Simulation summary

At the PET-OMat-S (machine-learned potential) level, GeRu$_2$Zr (Fm$\bar{3}$m, #225) shows a highest zone-centre vibration of the computed cell of 247.5 cm⁻¹.
At the r²SCAN level, Au$_2$K$_6$S$_3$Se (R3, #146) shows a highest zone-centre vibration of the computed cell of 342.9 cm⁻¹ and an energy of mixing from K3AuSe2 and K3AuS2 in the R-3c structure of 1.352 meV/atom.
According to PET-OMat-S (machine-learned potential), MnNZn$_3$ (P4/mmm, #123) has a highest zone-centre vibration of the computed cell of 628.7 cm⁻¹.
At the r²SCAN level, MnTe (Cmc2$_1$, #36) (under biaxial strain of -2.4% in the (100) plane) shows a highest zone-centre vibration of the computed cell of 196.6 cm⁻¹, a largest spin moment on one atom of 4.452 μB, an energy relative to the unstrained cell of 6.156 meV/atom and a mean in-plane stress, positive in tension of -1.265 GPa. Experimentally, unstrained MnTe (NiAs type, P63/mmc) has an ordered moment of 5 μB (for Mn).
According to LDA, MgGeZn2SO3 (Pmm2) has a highest zone-centre vibration of the computed cell of 657.1 cm⁻¹.
At the PBEsol level, F$_4$FeLi (Cmmm, #65) (under uniaxial strain of +1.6% in the [100] direction) shows a highest zone-centre vibration of the computed cell of 516.8 cm⁻¹, a largest spin moment on one atom of 3.924 μB, an energy relative to the unstrained cell of 1.278 meV/atom and a uniaxial stress, positive in tension of 2.289 GPa.
According to HSE06, Al$_2$S$_3$ (Cc, #9) has a highest zone-centre vibration of the computed cell of 510.1 cm⁻¹.
At the r²SCAN level, Cs2CoRhS4 (Imm2) shows a highest zone-centre vibration of the computed cell of 374.7 cm⁻¹ and a largest spin moment on one atom of 2.113 μB.
At the PET-MAD-S 1.6 (machine-learned potential) level, CSn$_2$ (I$\bar{4}$m2, #119) shows a highest zone-centre vibration of the computed cell of 636.3 cm⁻¹.
According to HSE06+D3, Hf$_3$S$_3$Se$_2$Te (P1, #1) has a highest zone-centre vibration of the computed cell of 311.0 cm⁻¹ and an energy of mixing from Hf3Se5Te and Hf3S5Te in the R3 structure of 0.203 meV/atom.
According to PBEsol, Cu3Au-type Ni$_3$Sn has a highest zone-centre vibration of the computed cell of 278.7 cm⁻¹, a Poisson's ratio (Hill average) of 0.298, a longitudinal speed of sound in a polycrystal of 5.590 km/s, a transverse speed of sound in a polycrystal of 3.000 km/s and an elastic Debye temperature of 430.5 K.
According to r²SCAN, SnSi3 (Cm) has a highest zone-centre vibration of the computed cell of 473.1 cm⁻¹.
At the PET-MAD-S 1.6 (machine-learned potential) level, AgAuLaPd$_2$Pt (Cm, #8) shows a highest zone-centre vibration of the computed cell of 236.4 cm⁻¹ and an energy of mixing from LaPd2Pt2Ag and LaPd2Au2Ag in the Imm2 structure of 0.103 meV/atom.
According to HSE06, Br$_3$ClI$_2$Rb$_2$Zr (Fmm2, #42) has a highest zone-centre vibration of the computed cell of 309.1 cm⁻¹.
At the PET-OMat-S (machine-learned potential) level, In$_4$Mn (Im$\bar{3}$m, #229) shows a highest zone-centre vibration of the computed cell of 234.2 cm⁻¹.
At the HSE06 level, cubic perovskite BaO$_3$Zr shows a highest zone-centre vibration of the computed cell of 811.8 cm⁻¹.